DFT results

With r2SCAN, we obtain for a (111)-oriented surface of zinc aluminum oxide ZnAl₅O₈ [F4̄3m] a surface energy of 0.26 J/m².
Calculations on Y3InN [Pm-3m] with r2SCAN yield a formation energy of -1.18 eV/atom.
With G0W0 with spin-orbit coupling, we obtain for lead bromide fluoride [P4/nmm] a calculated band gap of 4.05 eV.
Calculations on CaGe2 [P-3m1] with r2SCAN, from the Fermi surface yield a direction-averaged plasma frequency of 1.76 eV.
With r2SCAN+rVV10, we obtain for CaBi₂ intermetallic [Cmcm] an ω_p,mid/ω_p,max (principal values) of 0.95, an α_sol (flat surface) of 35 %, a T_vis (daylight, 10 nm thick film) of 26 %, a −ε_1/ε_2 at 1550 nm of 0.58, a reflectance R at λ = 1550 nm of 77 % and a reflectance difference between polarizations at 1550 nm of 26 points.
With rev-vdW-DF2, we obtain for tetradymite (Bi2Te2S) [R-3m] a formation energy of -0.30 eV/atom.
With r2SCAN, we obtain for inverse spinel magnesium gallium oxide [Imma] an average volume per atom of 10.1 A^3/atom.
Calculations on CuAsSe2 [Pnma] with r2SCAN with the gap of HSE06, with independent particles yield a highest principal refractive index n_max (λ → ∞) of 4.26 and an E_0 (Wemple-DiDomenico model) of 2.5 eV.
Calculations on ErFe2Co2B [Cmm2] with r2SCAN yield an average volume per atom of 12.7 A^3/atom.
With HSE06, we obtain for Ba3Si2As4 [C2/c] a minimum direct CB1–CB2 splitting near the CBM (HSE06, up to 5 eV) of 0.13 eV.
Calculations on NiRhSn₄ intermetallic [I422] with r2SCAN yield a density ρ of 9.18 g/cm^3, an energy relative to competing phases of 80 meV atom⁻¹, a cohesion energy of 4.05 eV/atom and a Fermi-level density of states of 0.33 per eV per atom.
In the lab, Nb5Sb4 (I4/m) shows a density of 8.17 g/cm³. Calculations on the niobium antimonide Nb₅Sb₄ [I4/m] with r2SCAN yield a density ρ of 8.18 g/cm^3, an energy relative to competing phases of -24 meV atom⁻¹, a cohesion energy of 5.07 eV/atom and a Fermi-level density of states of 0.46 per eV per atom.
With HSE06, we obtain for Al₂BaSb₂O₇ [R32] a calculated direct band gap of 4.78 eV, a calculated electronic band gap E_g with SOC included of 4.48 eV, a density ρ of 4.37 g/cm^3 and an energy relative to competing phases of -10 meV atom⁻¹.
Calculations on the zirconium gallium nitride Zr₃GaN [Cmcm] with r2SCAN yield a density ρ of 6.92 g/cm^3, an energy relative to competing phases of -61 meV atom⁻¹, a cohesion energy of 6.12 eV/atom and a Fermi-level density of states of 0.52 per eV per atom.
Calculations on rubidium pentafluoroantimonate(III) [Cmcm] with HSE06 yield a net magnetic moment μ of 0.00 Bohr magnetons per atom.
With Boltzmann equation in the hybrid HSE06, with Sr's mass set to 300, we obtain for the strontium vanadium oxide SrV₄O₁₀ [P1̄] (temperature: 300, mass of: Sr, mass: 300.0) a HSE06-BTE average phonon linewidth normalized by frequency at 300 K with mass substitution on one element of 2.32 %, a wave-like tunneling fraction of κ_L at 300 K from the HSE06 Boltzmann transport equation with one element's atomic mass altered of 21.19 %, a Γ_4ph/Γ_total of heat-carrying modes (300 K, BTE, HSE06, modified mass for one element) of 6.9 % and a median mean free path for heat conduction at 300 K from the phonon Boltzmann equation with HSE06 and a modified mass for one element of 11.9 nm.